Simulation summary

At the HSE06 on r²SCAN geometries level, As on Si's site at the C core of the Lomer edge dislocation in SiC in F-43m (Burgers vector 1/2⟨110⟩, line along ⟨110⟩, glide plane (001), core structure: 5/7 ring, one defect per 12.3 Å of line) (remark: the same calculation in r2SCAN missed its lab check in Si; the crystal between the cell's cores is strongly sheared) shows a binding energy to the dislocation in charge state +1 (positive = attractive) of 0.08 eV. At the dielectric-dependent r²SCAN hybrid on r²SCAN geometries level, interstitial Pd at the perfect 60° dislocation in silicon (Si) in No. 227 (Burgers vector 1/2⟨110⟩, line along ⟨110⟩, glide plane (111), core structure: glide set, with a 5/7 ring and its core atoms paired along the line, one defect per 15.4 Å of line) (remark: the same calculation in r2SCAN missed its lab check) shows a binding energy to the dislocation in charge state 0 (positive = attractive) of 0.99 eV.